Computed values

## Si0.6Al0.28B0.12O1.35N0.3 glass
DFT (r2SCAN) results
remark: a learned potential made the glass
static dielectric constant: 5.73

## Se57Sb26Ge17 glass
r2SCAN with HSE06's shift results
remark: a learned potential made the glass
refractive index at 1550 nm: 3.247

## glassy Co40Fe29B21Nb10
DFT (r2SCAN) results
remark: a learned potential made the glass
density: 7.963 g/cm³
mean coordination: 12.1
mean bond length: 2.477 Å
formation energy: -0.0235 eV/atom

## TiO2–GeO2–La2O3 glass (45.2 mol% TiO2, 41.8 mol% GeO2, 13 mol% La2O3)
r2SCAN with HSE06's shift results
remark: a learned potential made the glass
theoretical Tauc gap: 4.45 eV
refractive index at 633 nm: 2.065

## SiO2–MgO–Ta2O5 glass (46.7 mol% SiO2, 42.2 mol% MgO, 11.1 mol% Ta2O5)
a learned potential results
density: 3.873 g/cm³
number density: 74.85 atoms/nm³
mean coordination of the cations: 4.645

## amorphous In32Sn30Ga23Zn15 oxide
r2SCAN+rVV10 results
remark: a learned potential made the glass
density: 6.364 g/cm³
Young's modulus: 113 GPa
mean coordination of the cations: 5.30
mean bond length: 2.054 Å
formation energy: -1.79 eV/atom

## amorphous Ge13Te45Se42
r2SCAN with HSE06's shift results
remark: a learned potential made the glass; this method failed a lab check: Tauc gap, between like materials
theoretical Tauc gap: 0.953 eV

## Se41Ge31Ga28 glass
r2SCAN with HSE06's shift results
remark: a learned potential made the glass; this method failed a lab check: Tauc gap, between like materials
theoretical Tauc gap: 0.891 eV

## La0.54Y0.24Al0.22O0.63N0.58 glass
DFT (r2SCAN) results
remark: a learned potential made the glass
static dielectric constant: 26.4

## ZnO–SnO2–Ga2O3 glass (47.5 mol% ZnO, 42 mol% SnO2, 10.5 mol% Ga2O3)
r2SCAN with HSE06's shift results
remark: a learned potential made the glass
refractive index at 633 nm: 2.049

## Te50As31Se19 glass
r2SCAN with HSE06's shift results
remark: a learned potential made the glass; this method failed a lab check: Tauc gap, between like materials
theoretical Tauc gap: 0.789 eV

## Al2O3–MgO–B2O3–TiO2 glass (48.8 mol% Al2O3, 27.2 mol% MgO, 11.2 mol% B2O3, 12.8 mol% TiO2)
r2SCAN with HSE06's shift results
remark: a learned potential made the glass
theoretical Tauc gap: 4.21 eV
refractive index at 633 nm: 1.711

## Se45Ge30As25 glass
DFT (r2SCAN) results
remark: a learned potential made the glass
static dielectric constant: 11.7

## Ta2O5-GeO2-SiO2 glass (molar ratio 73.9:17.4:8.7)
r2SCAN with HSE06's shift results
remark: a learned potential made the glass
theoretical Tauc gap: 4.78 eV
refractive index at 633 nm: 2.035

## Si0.51Sr0.3Zr0.19O1.26N0.29 glass
r2SCAN with HSE06's shift results
remark: a learned potential made the glass
theoretical Tauc gap: 4.37 eV
refractive index at 633 nm: 1.803

## HfO2–Y2O3–SiO2 glass (73.7 mol% HfO2, 11.7 mol% Y2O3, 14.5 mol% SiO2)
DFT (r2SCAN) results
remark: a learned potential made the glass
static dielectric constant: 17.0